Calculated properties

crystal & system & functional & remark & result \\
\hline
amorphous HfO2 with 6.7 OH per nm² & reaction Hf(NMe2)4 → HfC8H24N4(H)* (in which the surface's O-H bond parts, with what it took from the surface in brackets; Hf(NMe2)4 = tetrakis(dimethylamido)hafnium) at a full inhibitor layer of FC6H4NH2 (bound by FC6H4NH2 + OH* → C6H5NF* + H2O; 3.3 per nm²), 1.19 nm² cell & rev-vdW-DF2//r2SCAN+rVV10 & not checked against measurements; one patch of a glass that a learned potential made & transition-state energy (relative to the separated reactants) -0.17 eV; activation barrier (from the adsorbed state) 0.57 eV; reaction energy (from the separated reactants to the adsorbed products) -0.71 eV \\
W (110), bare & reaction Ru(tmm)(CO)3 → C7H5O3Ru* + H* (by C-H scission; Ru(tmm)(CO)3 = tricarbonyl(trimethylenemethane)ruthenium) at a full inhibitor layer of pyridine (bound by pyridine → C5H4N* + ½ H2; 4.7 per nm²), less one molecule per cell,, 1.48 nm² supercell & optB88-vdW//r2SCAN+rVV10 & not checked against measurements; the inhibitors move aside, over an unknown barrier; the top may be a constrained point on the way into the layer & transition-state energy (relative to the separated reactants) 0.07 eV; activation barrier (from the adsorbed state) 0.83 eV; shift of the transition-state energy by the inhibitor (inhibited less uninhibited surface, each at its best site) 4.65 eV \\
SiOCH model surface of methylated a-SiO2 (2.8 Si-CH3/nm², 1.4 OH/nm²) & reaction O-H* + Co(iPr-amd)2 → O-Co(iPr-amd)* + HiPr-amd (Co(iPr-amd)2 = bis(N,N'-diisopropylacetamidinato)cobalt) at a full inhibitor layer of (dimethylamino)trimethylsilane (bound by SiMe3(NMe2) + H* → SiC3H9* + C2H7N; 0.7 per nm²), 1.45 nm² supercell & rev-vdW-DF2//r2SCAN+rVV10 & not checked against measurements; from a constrained structure, not a true saddle; one patch of a glass that a learned potential made; the slab may have a lower form & transition-state energy (relative to the separated reactants) -0.21 eV; activation barrier (from the adsorbed state) 0.53 eV; shift of the transition-state energy by the inhibitor (inhibited less uninhibited surface, each at its best site) 0.53 eV \\
bare Ru(0001) & reaction [C6H5FN]* + Ru(tmm)(CO)3 → [C6H5FN]Ru(tmm)(CO)2* + CO (Ru(tmm)(CO)3 = tricarbonyl(trimethylenemethane)ruthenium) at a full inhibitor layer of FC6H4NH2 (bound by FC6H4NH2 → C6H5NF* + ½ H2; 2.5 per nm²), 1.57 nm² cell & rev-vdW-DF2//r2SCAN+rVV10 & not checked against measurements; an unconfirmed saddle & transition-state energy (relative to the separated reactants) 1.01 eV; activation barrier (from the adsorbed state) 1.57 eV \\
bare TiN(100) & reaction Ru(EtCp)2 → C14H17Ru* + H* (by C-H scission, on the surface's metal atoms; Ru(EtCp)2 = bis(ethylcyclopentadienyl)ruthenium) at a full inhibitor layer of diethyl disulfide (bound by Et2S2 → 2 C2H5S*; 2.8 per nm²), 1.78 nm² cell & rev-vdW-DF2//r2SCAN+rVV10 & not checked against measurements; from a constrained structure, not a true saddle; its electronic state is in doubt & transition-state energy (relative to the separated reactants) 2.41 eV; activation barrier (from the adsorbed state) 2.97 eV; shift of the transition-state energy by the inhibitor (inhibited less uninhibited surface, each at its best site) 1.93 eV \\
Cu (111), bare & reaction C4H11O3Si* + H2 → Si(nBu)(OH)3 + H* at a full inhibitor layer of butyltrihydroxysilane (bound by Si(nBu)(OH)3 → SiC4H11O3* + ½ H2; 5.4 per nm²), 1.48 nm² supercell & RPBE//r2SCAN+rVV10 & r2SCAN+rVV10 missed its lab check on layers' densities and losses; the reference surface relaxed to a lower form; the saddle may be that of another motion; the top comes before the co-reactant splits & transition-state energy (relative to the separated reactants) 1.80 eV; largest barrier from a minimum on the path itself 1.44 eV \\